Compound, Symmetry, Case, Theory, Remark, Result
GaN (P63mc) with Mg on 1.39% of the Ga sites (6.1×10²⁰ cm⁻³), -, "periodic array of neutral dopants, at the undoped r2SCAN lattice, no spin-orbit coupling", DFT-r2SCAN, not checked against measurements, "dopant scattering potential for holes (rms matrix element times cell volume, between states 0.40 Å⁻¹ apart and 0.08 eV from the band edge) 45 eV Å³"
"Nb-substituted 2H-WSe₂ (P63/mmc, 3.12% of W replaced, N_Nb = 5.0×10²⁰ cm⁻³)", -, "neutral dopants periodically arranged in the layered bulk, cell fixed to the undoped r2SCAN+rVV10 one, spin-orbit interaction omitted", r²SCAN on r²SCAN+rVV10 geometries, the same calculation in HSE06 missed its lab check, optical effective mass along c (undoped host with as many holes in rigid bands) 1.22 m_e; optical effective mass perpendicular to c (undoped host with as many holes in rigid bands) 0.778 m_e
"process e⁻ + GeCl₃(OCH₂CF₃) → GeCl₃ + OCH₂CF₃⁻ (dissociative attachment, gas phase)", -, -, r²SCAN-D4//ωB97X-D3(BJ), not checked against measurements, thermochemical threshold energy at 0 K 1.00 eV
isolated He⁰–In⁰ atom pair, -, "lowest-energy electronic solution found, head-on encounter, energy as E_CM", scalar-relativistic ωB97M-V, not checked against measurements, distance of closest approach (at 1000 eV) 0.2809 Å; distance of closest approach (at 3000 eV) 0.1587 Å
the second transition state in the aqueous oxidation of the Si-Si bond of Si(OH)2F-SiH3 (a cluster model of silicon) by H2O2, -, "3 further explicit waters, etchant at 1 mol/L, multistep oxidation; at this point: Si-O forms, Si-Si breaks, O-O breaks and H transfer", B3LYP-D4/C-PCM, -, Si-Si distance (bond to the leaving group) 2.445 Å; magnitude of the imaginary frequency 474 cm-1
ruthenium metal, #194, "stretched equally in all directions within (0001), thickness unconstrained", DFT-r2SCAN, -, mean in-plane true stress (at 0.8% biaxial strain) 5.32 GPa; mean in-plane true stress (at 2% biaxial strain) 12.4 GPa; mean in-plane true stress (at 4% biaxial strain) 21.9 GPa; mean in-plane true stress (at 6% biaxial strain) 28.8 GPa; mean in-plane true stress (at 8% biaxial strain) 33.2 GPa; mean in-plane true stress (at 10% biaxial strain) 35.7 GPa
amorphous In-Zn oxide (In:Zn = 1:5), -, "Zn atom (with a share of the trapped electrons; neighbours O at 1.98, 1.99 and 2.00 Å; nearest metal In at 2.60 Å; 2.25 Å from the defect) at interstitial H (charge -1; as a hydroxyl; nearest metals Zn at 2.3 Å, Zn at 2.3 Å, Zn at 2.6 Å, Zn at 2.7 Å and Zn at 2.9 Å)", HSE06 on r²SCAN geometries, "such values missed their lab check; a learned potential made the glass; it may ionize in a larger cell; metals trap two of the electrons, and in HSE06 such forms are almost never as stable as charge +1", quadrupole coupling C_Q of ⁶⁷Zn -7.8 MHz; field-gradient asymmetry η 0.59
gas-phase reaction WCl3(NH2)3 → WCl2(NH2)3 + Cl, -, -, a collision-limit estimate on CCSD(T)//PBE0-D3(BJ), not checked against measurements, log10 of an upper bound on the high-pressure rate constant in s⁻¹ (200 °C) -8.2; log10 of an upper bound on the high-pressure rate constant in s⁻¹ (300 °C) -3.7; log10 of an upper bound on the high-pressure rate constant in s⁻¹ (400 °C) -0.6
adsorbate-free W(100), -, "one impact of a neutral 15 eV He atom, incidence: normal, impact parameters: 1.65 Å and 1.80 Å (two first-layer W atoms), slab temperature: 0 K, depth origin: topmost host atom, positive downward", r²SCAN molecular dynamics, "one trajectory, not a mean", kinetic energy of the slab (at 76.7 fs) 0.46 eV
HfSb2, P4/nmm, r2SCAN structure, DFT-PBEsol, -, "product ρλ of resistivity and mean free path (constant mean free path, along a) 14.2 ×10⁻¹⁶ Ω m²; product ρλ of resistivity and mean free path (constant mean free path, along c) 47.4 ×10⁻¹⁶ Ω m²; product ρλ of resistivity and mean free path (constant mean free path, from the conductivity's mean over directions) 18.5 ×10⁻¹⁶ Ω m²"
gas-phase reaction SiBr2(CH3)2 → SiBr(CH3)2 + Br, -, -, rev-vdW-DF2//PBE0-D3(BJ), not checked against measurements, reaction enthalpy at 298 K 388.1 kJ/mol
amorphous HfO₂ with 6.7 OH/nm², -, "reaction O-[C6H11]* + HfCl4 → O-HfCl3* + [C6H11]Cl at a full inhibitor layer of 3-hexyne (bound by hexyne + H* → C6H11*; 2.5 per nm²), less one molecule per cell,, 1.19 nm² periodic slab model", optB88-vdW//r²SCAN+rVV10, not checked against measurements; one patch of a glass that a learned potential made, transition-state energy (relative to the separated reactants) -0.11 eV; activation barrier (from the adsorbed state) 1.61 eV; reaction energy (from the separated reactants to the adsorbed products) -0.89 eV; reaction energy (from the separated reactants to the separated products) 0.12 eV
CaCo₂Si₂, #139, -, DFT-HSE06, "not checked against measurements; this method has a lower state, which isn't used", Fermi surface area summed over both spins 18.6 Å⁻²; mean Fermi velocity 7.71 ×10⁵ m/s; density of states at the Fermi level 0.227 states/(eV atom)
cleavage of SiF₃N(CH₃)₂* into N(CH₃)₂* and SiF₃* on IrSi(011) terminated by Si (axis convention b < a < c), -, -, RPBE//rev-vdW-DF2, -, energy of the transition state relative to the gas-phase reactant 0.53 eV
amorphous SiO2 with 4.1 OH per nm², -, "Si atom (in C6H15O3Si; bonded to 3 O, and to O of the surface) of the adsorbed product of the step O-H* + Si(OEt)4 → O-Si(OEt)3* + EtOH, coverage 0.69 per nm²", r²SCAN+rVV10, "one small patch, and a learned potential made the glass; the surface is metastable, as it has a lower form; the product may have lower forms", shortest bond length Si-O 1.62 Å; longest bond length Si-O 1.64 Å; bond length Si-O (to the surface) 1.62 Å; height above the adsorbate-free surface's top heavy atom 0.2 Å
amorphous In2O3, -, "O atom (neighbours In at 2.12 Å (which has 6 O), In at 2.19 Å (6 O), In at 2.22 Å (6 O), In at 2.30 Å (6 O); 2.67 Å from the defect) at interstitial H (charge -1; as H on metal; nearest metals In at 1.8 Å, In at 2.0 Å, In at 2.2 Å, In at 3.0 Å and In at 3.4 Å)", DFT-r2SCAN, such values missed their lab check; a learned potential made the glass; usually not the lowest form at this charge; includes a lasting rearrangement of the glass, quadrupole coupling C_Q of ¹⁷O 2.61 MHz; field-gradient asymmetry η 0.57